Calculated properties

Crystal  Symmetry  Case  Theory  Remark  Result
Ba₃SeO₆  R3̄  neutral oxygen vacancy defect, 30-site supercell  DD-RSH-CAM  -  theoretical widest gap near the Fermi level 4.324 eV; theoretical gap between filled and empty levels 4.324 eV
Ga₂Al  P4/mmm  germanium on the gallium site, substituted fraction x = 1/36  PBEsol  -  substitution energy 0.24 eV
KCrS2  P-3m1  -  SCAN+rVV10  -  net moment 0.75 μB/atom
FeNi₇  I4/mmm  neutral iron vacancy defect, 32-site supercell  r2SCAN  -  mean outward shift of the defect site's first shell of neighbours -0.027 Å; largest shift of a host atom 0.038 Å
Cd5SSe4  Cm  -  PBEsol  -  theoretical widest gap near the Fermi level 0.543 eV; theoretical gap between filled and empty levels 0.543 eV
NbTi5Si6  Immm  Ge substituting for Si (site 1 of 3), 1 in 12  PBEsol  -  substitution energy 0.24 eV
ZrIrP  P31m  ruthenium on the iridium site, substituted fraction x = 1/9  MACE-MPA-0 (machine-learned potential)  -  substitution energy -0.10 eV
NaAuC₂(110) surface  P4/mmm  slab thickness = 13.1 Å  HSE06  -  surface energy 0.15 J/m2
ScRu₂As₂  Fmmm  -  r2SCAN  -  lattice constant a 5.839 Å; lattice constant b 5.841 Å; lattice constant c 9.800 Å; density 7.889 g/cm³; mean distance to the nearest neighbour 2.553 Å; mean distance from Ru to its 4 nearest neighbours 2.400 Å
FeCo₄(0001) surface  R3̄m  slab thickness = 8.0 Å  BEEF-vdW  -  density of states within about 0.2 eV of the Fermi level 1.023 states/eV per atom; spin polarisation near the Fermi level -69.99 %; largest spin moment on one atom 2.655 μB
Ag₂Cu₇Al₃(010) surface  Imm2  slab thickness = 16.6 Å  HISS  -  theoretical band gap 0.00 eV
Sc₆ZnIn  P4/mmm  neutral scandium vacancy defect (next to 4 In and 8 Sc), 32-site supercell, all Δμ = 0 relative to the elemental phases  HSE06  doubtful: it includes the strain energy of another functional's geometry  defect formation energy 1.11 eV
K₂Li₂SSe  P4mm  phosphorus on the sulfur site, substituted fraction x = 1/4  r2SCAN  -  theoretical widest gap near the Fermi level 2.085 eV; theoretical gap between filled and empty levels 0.459 eV
Ir₂ZnAl(110) surface  Fm3̄m  slab thickness = 6.3 Å  LDA  doubtful  density of states within about 0.2 eV of the Fermi level 0.737 states/eV per atom
MnSnSe₄  P2/m  2D form, 1 layer thick  r2SCAN  doubtful  work function 5.88 eV
V₂Pd₃(001) surface  Cmcm  slab thickness = 4.3 Å  PBEsol  -  density of states within about 0.2 eV of the Fermi level 1.279 states/eV per atom
Sr₃CuPtO₆  C2/c  indium on the platinum site, substituted fraction x = 1/4  PBEsol+DMFT  not the ground state  largest lasting moment of a d shell in the paramagnet 0.770 μB; largest instantaneous moment of a d shell 0.927 μB
CaYCu₂Ga₄(110) surface  Amm2  slab thickness = 8.9 Å  r²SCAN+SOC  doubtful  density of states within about 0.2 eV of the Fermi level 0.357 states/eV per atom
SrCa₅Zn₆  C2/m  -  r2SCAN  -  density of states within about 0.4 eV of the Fermi level 0.619 states/eV per atom
TeSe3O8  Pm  -  MACE-MPA-0+D3(BJ) (machine-learned potential)  -  energy of formation -0.99 eV/atom
SnGe₂SeTe₂(010) surface  Cm  slab thickness = 8.3 Å  PBEsol  -  ionization energy 4.52 eV
MgCu2Se2  -  (11-20) film, about 8 Å thick (on the ordered crystal's own axes), with S for the outermost Se  HSE12  -  ionization energy 5.62 eV
HfZrCr₄  F4̄3m  titanium on the hafnium site, substituted fraction x = 1/4  BLYP  -  density of states within about 0.4 eV of the Fermi level 0.901 states/eV per atom
Y₃Zn₉Al₂  C2/m  -  LDA  -  density of states within about 0.4 eV of the Fermi level 0.474 states/eV per atom
CdZnTe₂  P3m1  -  MACE-MPA-0 (machine-learned potential)  -  volume 33.2 Å³/atom
TiAg2  P6/mmm  (10-11) surface, 6.7 Å film  HISS  -  theoretical band gap 0.00 eV
Cu₄NiSi₂S₇  P1  -  r2SCAN  -  density of states within about 0.4 eV of the Fermi level 0.344 states/eV per atom; spin polarisation near the Fermi level -28.69 %; largest spin moment on one atom 1.034 μB
Sn₅Ge₁₁  Cm  -  MS2  -  density of states within about 0.4 eV of the Fermi level 0.083 states/eV per atom
Sc₇AlN₈  P2/m  arsenic on the nitrogen site (site 3 of 4), substituted fraction x = 1/16  vdW-DF2  doubtful: it includes the strain energy of another functional's geometry  substitution energy 4.63 eV
tetragonal ZrO₂  -  tin on the zirconium site, substituted fraction x = 1/16  r2SCAN  -  lattice constant a 3.603 Å; lattice constant c 5.246 Å; mean distance from the doped site to its 4 nearest neighbours 2.019 Å; change in volume per atom 0.436 %
Au2Cu  -  (001) film, about 11 Å thick, with Ag for the outermost Au  PBEsol  -  theoretical band gap 0.00 eV
cubic antiperovskite Ca₃SnO  -  bromine on the oxygen site, substituted fraction x = 1/8  r2SCAN  doubtful  substitution energy 5.18 eV